| compound | space group | system | method | result |
|---|---|---|---|---|
| La2Cu3InSn4 | P-4m2 | - | r²SCAN | imaginary part of the interband dielectric function at 3 eV 15; imaginary part of the interband dielectric function at 5 eV 8.4 |
| Mg3 N1 P1 | R-3c, rhombohedral | - | r²SCAN | effective mass of electrons 0.36 m0 |
| F6 Li1 V1 Zn1 | P321, trigonal | - | r2SCAN+U | mean V spin magnetic moment including the spin polarization it induces 2 μB |
| Au1 La3 N1 | P4/mbm, tetragonal | - | r2SCAN+rVV10 | plasma energy ħω_p 3.54 eV; rms electron group velocity at E_F 4.04 ×10⁵ m/s; product of resistivity and mean free path 16.7 ×10⁻¹⁶ Ω m²; smallest principal plasma frequency 3.15 eV; largest principal plasma frequency 4.21 eV; ρ × λ (best axis) 12.1 ×10⁻¹⁶ Ω m² |
| SnVS2 | R-3m | - | r²SCAN | K_0 62 GPa |
| Al5 Ru6 Sc1 | Immm, orthorhombic | 99Ru Mössbauer parameters | r²SCAN | ⟨δ⟩ relative to Ru metal -0.36 mm/s |
| Ca2NiTiO6 | R-3 | - | r2SCAN+U | volume 11 Å^3/atom |
| Cs2 F6 Na1 Ni1 | C2/m, monoclinic | - | r2SCAN+U | net spin moment 0.1 μB/atom |
| Cr1 S3 Y1 | Pnma, orthorhombic | - | r2SCAN shifted to the HSE06 gap | long-wavelength refractive index 3.01; ε_∞ 9.09; index of refraction at 589 nm 3.16; long-wavelength refractive-index anisotropy 0.113; birefringence value (Δn) at λ = 589 nm 0.114; threshold energy for direct absorption of 1 per micrometer 1.51 eV |
| Bi2 P1 Sc4 Se1 | P2/m, monoclinic | - | r²SCAN | real part of the dielectric constant at a wavelength of 633 nm 8.8; imaginary part of the dielectric function at 633 nm 13 |
| Ta3Nb6Mo | P21/m | - | r²SCAN | ΔH_f 0.0 eV atom⁻¹ |
| Ag1 Pt3 Sb4 Sr2 | P-4m2, tetragonal | - | r²SCAN | ΔH_f -0.8 eV atom⁻¹ |
| NaFeTiS3 | P21/m | - | r²SCAN | mean atoms-in-molecules (AIM) charge on Na 0.88 e; mean atoms-in-molecules (AIM) charge on Fe 0.77 e; mean atoms-in-molecules (AIM) charge on Ti 1.73 e; mean atoms-in-molecules (AIM) charge on S -1.13 e |
| C2 Ga2 Ta1 Ti3 | P3m1, trigonal | - | r²SCAN | density of states at the Fermi energy 0.37 per eV per atom |
| C8H8N6O3 | P-1, triclinic | - | r2SCAN+rVV10 | mean atoms-in-molecules (AIM) charge on C 0.69 e; mean atoms-in-molecules (AIM) charge on H 0.24 e; mean atoms-in-molecules (AIM) charge on O -0.59 e; mean atoms-in-molecules (AIM) charge on N -0.95 e |
| La2 Te4 Y1 | Imma, orthorhombic | - | r2SCAN+rVV10 | abs. cross section per particle volume (small sphere in water, 400–700 nm) 8.3 μm²/μm³; abs. cross section per particle volume (small sphere in water, 700–1350 nm) 7.0 μm²/μm³ |